Calculated properties

[LDA] CoNi3Si8 (Cmmm), +2% uniaxial strain along [001]: D(E) averaged from about 0.4 eV below to about 0.4 eV above E_F = 0.220 states/eV per atom
[PBE] Sn3Si4C5Ge2 (Cm): D(E) averaged from about 0.4 eV below to about 0.4 eV above E_F = 0.210 states/eV per atom
[rev-vdW-DF2] Pt2S2SeTe (C2/m): D(E) averaged from about 0.4 eV below to about 0.4 eV above E_F = 0.278 states/eV per atom
[PBE] AuCu3Sn4 (P-6m2), +5.4% shear strain between [1-100] and [0001]: D(E) averaged from about 0.4 eV below to about 0.4 eV above E_F = 0.338 states/eV per atom
[LAK] AuInTe2 (P-6m2), at 2 GPa: D(E) averaged from about 0.4 eV below to about 0.4 eV above E_F = 0.415 states/eV per atom
[PBE] Li2FeCo3O8 (R3m) (remark: doubtful): D(E) averaged from about 0.4 eV below to about 0.4 eV above E_F = 0.393 states/eV per atom, DOS spin polarization near E_F = 63.28 %
[PBEsol] Zr2TiN3 (P21/m): D(E) averaged from about 0.4 eV below to about 0.4 eV above E_F = 0.360 states/eV per atom
[PBE+D3(BJ)] WMo3Te8 (Pm), +2% biaxial strain in the (001) plane: D(E) averaged from about 0.4 eV below to about 0.4 eV above E_F = 0.368 states/eV per atom, elastic strain energy = 8.908 meV/atom, direction-averaged in-plane stress σ_ip (positive for tension) = 3.024 GPa
[LDA] Hf2S2SeTe (Cm): D(E) averaged from about 0.4 eV below to about 0.4 eV above E_F = 0.183 states/eV per atom
[PBEsol] Ru2CoNiSi8 (Cm), -3% uniaxial strain along [001], other dimensions held: D(E) averaged from about 0.4 eV below to about 0.4 eV above E_F = 0.284 states/eV per atom, elastic strain energy = 11.86 meV/atom, σ_uniaxial (tensile > 0) = -9.554 GPa
[LDA] Mo3ReS5Se3 (P3m1), +2.4% uniaxial strain along [11-20]: D(E) averaged from about 0.4 eV below to about 0.4 eV above E_F = 0.316 states/eV per atom
[PBE] WGeSi (Cm), +1.6% uniaxial strain along [001]: D(E) averaged from about 0.4 eV below to about 0.4 eV above E_F = 0.205 states/eV per atom
[PBE] ZrNbTi2O8 (C222) (remark: doubtful): D(E) averaged from about 0.4 eV below to about 0.4 eV above E_F = 0.351 states/eV per atom, DOS spin polarization near E_F = 40.15 %
[LDA (VWN)] Pd3NiSi8 (Pmmm): D(E) averaged from about 0.4 eV below to about 0.4 eV above E_F = 0.326 states/eV per atom
[PBE] Ti3TaO8 (P2/m), on the lattice of Ti3VO8 (remark: doubtful): D(E) averaged from about 0.4 eV below to about 0.4 eV above E_F = 0.344 states/eV per atom, DOS spin polarization near E_F = 19.21 %
[LDA] inverse spinel Fe3O4, -2% uniaxial strain along [001]: D(E) averaged from about 0.4 eV below to about 0.4 eV above E_F = 0.537 states/eV per atom, DOS spin polarization near E_F = -58.36 %, highest spin moment of any atom = 3.400 μ_B [experiment: unstrained Fe3O4 (Fd-3m): ordered moment 3.82 μB (for Fe, A site, polarized neutron diffraction)]
[rev-vdW-DF2] W3VS7Se (P3m1): D(E) averaged from about 0.4 eV below to about 0.4 eV above E_F = 0.177 states/eV per atom, DOS spin polarization near E_F = -16.74 %, highest spin moment of any atom = 0.662 μ_B
[optB88-vdW] Nb5Si3 (I4/mcm): D(E) averaged from about 0.4 eV below to about 0.4 eV above E_F = 0.426 states/eV per atom
[r²SCAN] MnNi (Amm2), +3% uniaxial strain along [010], other dimensions held (remark: doubtful: the average over energy may be far from the value at the Fermi level itself, and can even change the other way): D(E) averaged from about 0.4 eV below to about 0.4 eV above E_F = 0.796 states/eV per atom
[PBE] W3Mo5N8 (P-3m1), -3% biaxial strain in the (0001) plane, other dimensions held: D(E) averaged from about 0.4 eV below to about 0.4 eV above E_F = 0.363 states/eV per atom
[GFN1-xTB (tight binding)] SiC (C2): D(E) averaged from about 0.4 eV below to about 0.4 eV above E_F = 0.210 states/eV per atom
[WC] V4AlTe8 (F-43m) (remark: doubtful): D(E) averaged from about 0.4 eV below to about 0.4 eV above E_F = 0.473 states/eV per atom, DOS spin polarization near E_F = 48.59 %
[TPSS] ZrNi6Si6 (P6/mmm): D(E) averaged from about 0.4 eV below to about 0.4 eV above E_F = 0.561 states/eV per atom
[PBEsol] CoAgCuPd (P3m1), +1.6% biaxial strain in the (0001) plane: D(E) averaged from about 0.4 eV below to about 0.4 eV above E_F = 0.826 states/eV per atom, DOS spin polarization near E_F = -59.36 %, highest spin moment of any atom = 1.827 μ_B, elastic strain energy = 4.670 meV/atom, direction-averaged in-plane stress σ_ip (positive for tension) = 3.153 GPa